{"compound": "low-density amorphous InGaZnO4 (5.53 g/cm³)", "system": "O atom (bonded to 1 In, 1 Ga and 2 Zn; 2.71 Å from the defect) at an O vacancy (charge 0; the missing O was bonded to 1 In, 1 Ga and 1 Zn; nearest metals Zn at 1.4 Å, Ga at 1.7 Å, In at 1.9 Å, Zn at 2.8 Å and Zn at 3.4 Å)", "method": "HSE06 on r2SCAN geometries", "remark": "such values missed their lab check; a learned potential made the glass", "¹⁷O C_Q [MHz]": -3.11}